DFT results

In3Ga5TeSe7 [P3m1, No. 156], Hg-for-Ga substitution (Hg_Ga) (site 3 of 5), 1 out of 15 | LDA (remark: doubtful: it includes the strain energy of another functional's geometry) | energy of substitution 0.78 eV
BaAg2GeSe4 [I222, No. 23], As-for-Se substitution (As_Se), 1 out of 16 | rev-vdW-DF2 (remark: doubtful: it includes the strain energy of another functional's geometry) | energy of substitution 1.21 eV
Mg2Ag2In [P4/mbm, No. 127], Zn-for-In substitution (Zn_In), 1 out of 6 | LDA (remark: doubtful: it includes the strain energy of another functional's geometry) | energy of substitution 0.50 eV
Mg2ZrFeRh4 [P4/mmm, No. 123], Cu-for-Mg substitution (Cu_Mg) (site 1 of 2), 1 out of 8 | r²SCAN | energy of substitution 1.30 eV
two-layer pseudowollastonite (calcium metasilicate), Sn-for-Si substitution (Sn_Si) (site 1 of 2), 1 out of 6 | LDA (remark: doubtful: it includes the strain energy of another functional's geometry) | energy of substitution 5.53 eV
ordered PtS0.75Te1.25 [P3m1, No. 156], Se-for-Te substitution (Se_Te) (site 2 of 5), 1 out of 20 | rVV10 | energy of substitution -0.05 eV
Rb2Ba3Cu2Sb2S10 [P-1, No. 2], Cl-for-S substitution (Cl_S) (next to 1 Sb), 1 out of 20 | vdW-DF2 (remark: doubtful: it includes the strain energy of another functional's geometry) | energy of substitution -0.97 eV
akimotoite (magnesium metasilicate), Ga-for-Mg substitution (Ga_Mg), 1 out of 14 | r²SCAN (remark: doubtful: the cell isn't fully relaxed) | energy of substitution 5.30 eV
NbTi2SnS8 [C2], Zr substituting for Ti (site 1 of 2), 1 in 8 | rVV10 | energy of substitution -0.67 eV
Mo10Si5P [I422, No. 97], Sb-for-Si substitution (Sb_Si) (next to 8 Mo and 2 P), 1 out of 15 | r2SCAN+SOC (remark: doubtful: it includes the strain energy of another functional's geometry) | energy of substitution 3.52 eV
CoPd5 [R32, No. 155], Mn-for-Co substitution (Mn_Co), 1 out of 4 | HSE06 (remark: doubtful: it includes the strain energy of another functional's geometry) | energy of substitution -0.92 eV
La2Pt4InSi3 [C222, No. 21], Ge-for-Si substitution (Ge_Si) (4-fold site), 1 out of 9 | PBEsol | energy of substitution 0.02 eV
CoAuSn6 [R-3, No. 148], Fe-for-Co substitution (Fe_Co), 1 out of 4 | r2SCAN+rVV10 | energy of substitution 0.72 eV
HfSn3S2Se6 [P2/m, No. 10], Te-for-S substitution (Te_S), 1 out of 4 | HSE06+D3(BJ) (remark: doubtful: it includes the strain energy of another functional's geometry) | energy of substitution 0.90 eV
Ta2Pt2Se5Te3 [P3m1], P substituting for Se (site 5 of 5), 1 in 20 | SCAN+rVV10 | energy of substitution 0.45 eV
SnGaF5 [C2/c, No. 15], Au-for-Sn substitution (Au_Sn), 1 out of 4 | HSE06 (remark: doubtful: it includes the strain energy of another functional's geometry) | energy of substitution 4.85 eV